Calculated properties

- Fe5Co2 [C2/m]: DFT-r2SCAN shear modulus 94.6 GPa, E-modulus 244 GPa, lateral contraction ratio ν 0.29, theoretical density 8.21 g/cm^3, bulk modulus under hydrostatic loading 193 GPa, universal anisotropy index A^U 0.71
- NiV2O6 [C2/m]: r²SCAN+U shear modulus 40.1 GPa, E-modulus 99.6 GPa, lateral contraction ratio ν 0.24, theoretical density 4.29 g/cm^3, bulk modulus under hydrostatic loading 32.6 GPa, universal anisotropy index A^U 5.2
- hexagonal Ta1 Zn2 [No. 194]: DFT-r2SCAN shear modulus 105 GPa, E-modulus 260 GPa, lateral contraction ratio ν 0.24, theoretical density 11.9 g/cm^3, bulk modulus under hydrostatic loading 168 GPa, universal anisotropy index A^U 0.01
- hexagonal B1 Sb2 Ti6 [No. 189]: DFT-r2SCAN shear modulus 79.6 GPa, E-modulus 199 GPa, lateral contraction ratio ν 0.25, theoretical density 6.00 g/cm^3, bulk modulus under hydrostatic loading 130 GPa, universal anisotropy index A^U 0.15
- Nb7Se12 [C2/m]: r²SCAN+rVV10 shear modulus 30.2 GPa, E-modulus 77.2 GPa, lateral contraction ratio ν 0.28, theoretical density 6.53 g/cm^3, bulk modulus under hydrostatic loading 54.4 GPa, universal anisotropy index A^U 3.6
- Hf2NiSi2 [C2/m]: DFT-r2SCAN shear modulus 89.7 GPa, E-modulus 230 GPa, lateral contraction ratio ν 0.28, theoretical density 10.1 g/cm^3, bulk modulus under hydrostatic loading 175 GPa, universal anisotropy index A^U 0.43
- monoclinic ordered BaTe0.5Se0.25S0.25 [No. 10]: r²SCAN+rVV10 shear modulus 21.4 GPa, E-modulus 53.9 GPa, lateral contraction ratio ν 0.26, theoretical density 4.93 g/cm^3, bulk modulus under hydrostatic loading 37.3 GPa, universal anisotropy index A^U 1.2
- orthorhombic Gd2 O5 Ti1 [No. 62]: DFT-r2SCAN shear modulus 63.2 GPa, E-modulus 164 GPa, lateral contraction ratio ν 0.30, theoretical density 6.85 g/cm^3, bulk modulus under hydrostatic loading 133 GPa, universal anisotropy index A^U 0.23